Computed values

The band of the antisymmetric C-H stretch of CH3 bonded to N (the lower in wavenumber of 2 such; 2 modes per cell) at the reacting site after the step O-H* + SiMe2(NMe2)2 → O-SiMe(NMe2)2* + CH4 on SiO2(101) (α-cristobalite, 4.9 single silanols/nm²) (1.6 nm² cell) was studied in rev-vdW-DF2 (remark: the product may have lower forms), where its average length of the bonds undergoing the stretching vibration equals 1.108 Å.